Simulation summary

compound	symmetry	system	method	remark	result
α-Al2O3	R-3c	Ge_{Al}-La_{Al} pair, charge +2, spin 1/2, about C1 symmetry, nucleus: Ge with 6 O at 1.87 to 1.94 Å, part of the defect, 5.34 Å from the atom with the most spin	r²SCAN on HSE06 geometries	the isotropic part lacks core polarization	isotropic ⁷³Ge hyperfine coupling a 0.36 MHz; axial ⁷³Ge hyperfine coupling b (A∥ = a + 2b) -0.02 MHz
ferroelectric o-phase (Pca21) Hf0.5Zr0.5O2 (001) layer between two grounded Ta-terminated TaN (111) contacts	-	8 cation planes thick, ordered alloy, rock-salt TaN strained to fit the film, abrupt single-domain model, polarization counted from cubic fluorite, with 1 O added for each outermost cation at its top interface, polarized away from the top interface	PBEsol on r²SCAN+rVV10 geometries	the same calculation in HSE06 missed its lab check	electron barrier (interface that the polarization points away from) 0.71 eV; electron barrier (interface that the polarization points toward) 1.55 eV; hole barrier (interface that the polarization points away from) 3.35 eV; hole barrier (interface that the polarization points toward) 2.51 eV
a-HfO2/ML-MoS2	-	O atom (bonded to 3 Hf at 1.97 to 2.20 Å; 2.1 Å from the defect's centre; 3.3 Å into the amorphous HfO2 from the interface) at an O vacancy (charge 0; 4.2 Å into the amorphous HfO2 from the interface) in a stack	PBEsol ΔSCF on HSE06+D3(BJ) geometries	atoms' shifts narrowly missed their lab check; one small model of the interface	core-level O 1s binding-energy shift (relative to the mean line inside the amorphous HfO2 without the defect) 0.18 eV; initial-state part of the O 1s shift (relative to the mean line inside the amorphous HfO2 without the defect) 0.31 eV; final-state (screening) part of the O 1s shift (relative to the mean line inside the amorphous HfO2 without the defect) -0.13 eV
initially bare amorphous HfO2 surface modified by 10.0 added HF per nm²	-	recoil ejection of HF from the surface, kick along the outward normal to the group HF as a whole, which has 1 F-Hf bond to the surface and whose F lies 1.84 Å below the highest atom, 1.19 nm² cell at 0 K, one trajectory after a recoil of 1.57 eV	r²SCAN molecular dynamics	may be off, as the trajectory didn't conserve energy well; a learned potential made the glass	rise of the HF (at 13.3 fs) 0.500 Å; rise of the HF (at 28.3 fs) 1.01 Å; rise of the HF (at 44.8 fs) 1.50 Å; rise of the HF (at 65.8 fs) 2.01 Å; rise of the HF (at 92.8 fs) 2.52 Å; rise of the HF (at 125.8 fs) 3.00 Å
single Br atom on a freestanding 1H-MoS2 monolayer with one S vacancy in the top surface	-	at the transition state for passing through	r²SCAN+rVV10	bonds of the sheet break open	height above the sheet's mid-plane -0.80 Å; Bader charge of Br -0.35 e; magnetic moment in the PAW sphere of Br 0.01 μB; shortest distance from the guest Br to the sheet's Mo 2.43 Å; largest displacement of an atom of the sheet 1.57 Å; deformation energy of the sheet 7.71 eV
4H-SiC(0001), with one OH on each top Si atom	-	band of the bend of OH bonded to Si (mixed with the Si-O stretch of OH bonded to Si; motion of the slab's own bonds; 7 modes per cell) at the reacting site after the step O-H* + HfCl4 → O-HfCl3* + HCl, 1.0 nm² cell	DFT-PBEsol	not checked against measurements; an idealized termination; the product may have lower forms	infrared intensity (per cell, field normal to the surface) 73 km/mol
orthorhombic (Pca2_1) ZrO2(111) ferroelectric capacitor with Ru(0001) electrodes at zero bias	-	6 cation planes thick, hcp Ru strained to fit the film, abrupt single-domain model, polarization counted from cubic fluorite, polarized from bottom to top, with one O vacancy just above cation plane 4 from the bottom (by its place in the cubic fluorite), on a site that is fourfold in the bulk, one per 46 Å², neutral cell	spin-polarized r²SCAN+rVV10 on geometries relaxed without spin	not checked against measurements	vacancy formation energy (relative to O2 at 0 K, uncorrected) 6.36 eV
splitting of surface-bound HI into hydrogen and iodine adatoms on the (111) face of rhodium already carrying 3.0 CH2CHCH2 per square nanometer	-	1.01 nm² cell	RPBE//rev-vdW-DF2	an adsorbed state may be short-lived; the saddle is mainly another motion than the bond's breaking; the reactant is unbound in this method, so this means little; the top lies below the separated reactants or products	activation barrier from the adsorbed reactant -0.09 eV